Al3O7P in No. 160, conduction-band electrons by HSE06 + spin-orbit coupling → peak thermoelectric power factor per relaxation time at 300 K 2.7 ×10¹⁰ W/(m K² s), peak thermoelectric power factor per relaxation time at 600 K 7.6 ×10¹⁰ W/(m K² s), peak thermoelectric power factor per relaxation time at 900 K 14 ×10¹⁰ W/(m K² s)
VNbBaO6 in No. 143, conduction-band electrons by HSE06 + spin-orbit coupling (remark: The electrons are so heavy that they may hop rather than move in bands, which the calculation assumes) → peak thermoelectric power factor per relaxation time at 300 K 8.9 ×10¹⁰ W/(m K² s), peak thermoelectric power factor per relaxation time at 600 K 8.2 ×10¹⁰ W/(m K² s), peak thermoelectric power factor per relaxation time at 900 K 7.3 ×10¹⁰ W/(m K² s)
Ca3Sn2O7 in Cmcm, electrons by r2SCAN + spin-orbit coupling → peak thermoelectric power factor per relaxation time at 300 K 2.8 ×10¹⁰ W/(m K² s), peak thermoelectric power factor per relaxation time at 600 K 7.6 ×10¹⁰ W/(m K² s), peak thermoelectric power factor per relaxation time at 900 K 13 ×10¹⁰ W/(m K² s)
Ag2CaTe2 in No. 164, p-type conduction by HSE06 + spin-orbit coupling → peak thermoelectric power factor per relaxation time at 300 K 6.0 ×10¹⁰ W/(m K² s), peak thermoelectric power factor per relaxation time at 600 K 17 ×10¹⁰ W/(m K² s), peak thermoelectric power factor per relaxation time at 900 K 31 ×10¹⁰ W/(m K² s)